We ran PET-OMat-S (machine-learned potential) on TaNbO5 (#12) (at 2 GPa) and found that its V/N is 14 Å³/atom. When TaW2MoSe8 (#156) (-3.6% biaxial strain in the (0001) plane) is calculated with GFN1-xTB (tight binding), the V/N is 18 Å³/atom. When InZnSiN3 (#9) (-1.2% biaxial strain in the (001) plane) is calculated with PBEsol, the V/N is 12 Å³/atom. When AlGaP2 (#115) is calculated with PET-OMAD-S (machine-learned potential), the V/N is 20 Å³/atom.